Computed values

When a Zn atom (bonded to 6 O; to 4 O without the defect; 3.49 Å from the defect) at an O vacancy (charge 0; the missing O was bonded to 1 In, 1 Ga and 2 Zn; nearest metals In at 1.6 Å, Zn at 1.8 Å, Ga at 2.3 Å, Zn at 2.8 Å and Ga at 3.4 Å) in a-InGaZnO4 cooled at a rate of 270 × 10¹² K/s is calculated with DFT (r2SCAN) (remark: such values missed their lab check; a learned potential made the glass), the QCC C_Q for Zn-67 is -22.2 MHz and the asymmetry parameter η of the electric field gradient tensor is 0.12.